Simulation summary

According to r2SCAN, BaBiO3 (space group Pm-3m) (at 2 GPa) has a Poisson's ratio from the Hill-averaged bulk and shear moduli of 0.282, a vL (polycrystal) of 5.266 km s⁻¹, a transverse acoustic velocity vT in polycrystalline form of 2.901 km s⁻¹ and a θD^el of 378.3 K.

At the EAM (force field) level, Co₂PtNi (space group Pmma, No. 51) shows a Hill-averaged shear modulus GH of 57.29 GPa, a VRH Young's modulus of 156.2 GPa, a Poisson's ratio from the Hill-averaged bulk and shear moduli of 0.363, a vL (polycrystal) of 4.516 km s⁻¹, a transverse acoustic velocity vT in polycrystalline form of 2.092 km s⁻¹ and a θD^el of 308.3 K.

At the PBEsol level, Mn₆NiAs₂ (space group P-62m, No. 189) (remark: doubtful) shows a volume of 12.8 A^3/atom.

At the r2SCAN level, Au₃NbS₃Se (space group R3m, No. 160) shows an elastic stiffness constant C13 of 28.36 GPa, an elastic stiffness constant C33 of 54.67 GPa, an elastic stiffness constant C44 of 25.05 GPa, a Poisson's ratio from the Hill-averaged bulk and shear moduli of 0.281, a vL (polycrystal) of 3.049 km s⁻¹ and a transverse acoustic velocity vT in polycrystalline form of 1.682 km s⁻¹.

According to PBEsol, LuCu₄ (space group I4/m, No. 87) has an elastic stiffness constant C33 of 118.7 GPa, an elastic stiffness constant C44 of 49.73 GPa, a Poisson's ratio from the Hill-averaged bulk and shear moduli of 0.373, a vL (polycrystal) of 3.965 km s⁻¹, a transverse acoustic velocity vT in polycrystalline form of 1.784 km s⁻¹ and a θD^el of 248.9 K.

According to WC, SnCd3Se4 (space group I4/mmm) has an average DOS within approximately ±0.2 eV of the Fermi level of 0.166 states/eV per atom.

At the SevenNet-0 (machine-learned potential) level, Fe₂B (space group I4/mcm, No. 140) (-2.4% biaxial strain parallel to (001)) shows a strain energy per atom of 15.15 meV per atom and a mean biaxial stress (tension positive) of -11.75 GPa.

According to r2SCAN, Ba₂PtNi₃ (space group R-3m, No. 166) has a ρ_calc of 9.541 g cm⁻³, an average nearest-neighbor distance of 2.843 angstrom, an a-axis length of 5.450 angstrom, a cell parameter along the c axis of 13.11 angstrom and an average Ba-site bond length (16 nearest neighbors) of 3.212 angstrom.